[HSE06 at r²SCAN's lattice] cubic indium(III) oxide, Si-Zn pair (Si_{In}–Zn_{In}), C1 geometry, q = 0 (remark: the structure may be metastable in r2SCAN): interatomic distance d_Si–O from the defect Si, averaged over 4 adjacent O atoms = 1.683 Å
[r²SCAN] β-Ga2O3 (C2/m), Mg on Ga's site next to Si on Ga's site, charge 0, at a 6-fold site of Ga and a 4-fold site of Ga, C1 symmetry: interatomic distance d_Si–O from the defect Si, averaged over 4 adjacent O atoms = 1.649 Å, net integrated spin magnetization = 0 μ_B